First-principles data

| Compound | Case | Method | Remark | Segregation energy from an interstitial site in bulk Mo (negative if bound) [eV] |
|---|---|---|---|---|
| B at the Σ5 (001) twist GB in bcc Mo | one Mo atom replaced by solute per 0.99 nm² of GB, 0.8 Å from the boundary plane | r²SCAN | this method missed its lab check | -2.60 |